DFT results

α-Al₂O₃, germanium-vacancy pair (GeAl–VO), charge 0, spin 1/2, about C1 symmetry, nucleus: Al with 5 O at 1.85 to 1.97 Å, 2.91 Å from the atom with the most spin
functional: DD-PBE0 on HSE06 geometries
remark: the isotropic part lacks core polarization
²⁷Al isotropic hyperfine coupling constant: 318 MHz
axial hyperfine coupling constant b of ²⁷Al with A∥ = a + 2b: 16.9 MHz

AlN, native nitrogen interstitial (Nᵢ), charge 0, spin 1/2, about Cs symmetry, nucleus: Al with 4 N at 1.84 to 1.88 Å, 2.56 Å from the atom with the most spin, mean of 2 alike
functional: r²SCAN on HSE06 geometries
remark: the isotropic part lacks core polarization
²⁷Al isotropic hyperfine coupling constant: 60.8 MHz
axial hyperfine coupling constant b of ²⁷Al with A∥ = a + 2b: 7.18 MHz